Task: estimate the DFT-r2SCAN result for an O atom (bonded to 2 In and 1 Ga; 2.70 Å from the defect) at an O vacancy holding two H (charge 0; as two H on metals; the missing O was bonded to 2 Ga and 1 Zn; nearest metals Ga at 1.9 Å, Zn at 2.1 Å, Ga at 2.2 Å, In at 3.4 Å and Ga at 3.7 Å) in amorphous InGaZnO₄ with a low mass density of 5.24 g cm⁻³ (remark: such values missed their lab check; a learned potential made the glass).
Answer: ¹⁷O quadrupolar coupling constant C_Q 5.69 MHz and asymmetry parameter η of the electric field gradient tensor 0.48